First-principles data

1. trigonal Tl2PtF6 (thallium platinum fluoride) (P-3m1): PBE computed direct band gap 2.32 eV
2. HgGaCl4 (C2/m): HSE06 computed direct band gap 3.96 eV
3. monoclinic ordered ZrI1.5Cl0.5 (P2_1/m): HSE06 computed direct band gap 0.58 eV
4. orthorhombic Li2FeAlO4 (lithium iron aluminum oxide) (C222_1): r²SCAN+U computed direct band gap 3.56 eV
5. tetragonal CsLuI4 (cesium lutetium iodide) (I-4): HSE06 computed direct band gap 4.74 eV
6. orthorhombic LiEuF3 (lithium europium fluoride) (Pnma): r²SCAN+rVV10 computed direct band gap 1.59 eV
7. tetragonal CsMgAs (cesium magnesium arsenide) (P4/nmm): PBE computed direct band gap 1.12 eV
8. monoclinic AsF7RbSb (P2_1): r²SCAN+D3 computed direct band gap 5.07 eV
9. Ba2PaP3 (C2/m): HSE06 computed direct band gap 1.30 eV
10. monoclinic Cu2PdF6 (copper palladium fluoride) (P2_1): r2SCAN computed direct band gap 1.07 eV
11. monoclinic Al4As5Ga5Te6 (C2): HSE06 computed direct band gap 1.76 eV
12. tetragonal Ba3Hf2O7 (barium hafnium oxide) (I4/mmm): HSE06 computed direct band gap 5.28 eV, ρ_calc 7.72 g/cm³, energy relative to competing phases -1 meV/atom